According to r²SCAN, monoclinic Ru<sub>3</sub>OsTe<sub>4</sub>Se<sub>4</sub> (space group C2/m, No. 12) has an energy of mixing from OsTeSe and RuTeSe in the P2/m structure of -0.758 meV/atom.